1. amorphous Al₂O₃ surface with OH at an areal density of 7.2 nm⁻², Xe atom (no bond to the surface) of reacted XeF2 (split into Xe (with no bond to the surface) and 2 × F (on Al)), adsorbed at an areal density of 0.90/nm²: HSE06 ΔSCF on r2SCAN+rVV10 geometries (remark: its lab check passed, but had no case like this; one small patch, and a learned potential made the glass; the surface is metastable, as it has a lower form; other products may be lower) core-level Xe 3d5/2 binding energy (from the vacuum level of the adsorbate-free surface, calibrated to one measured line) 675.71 eV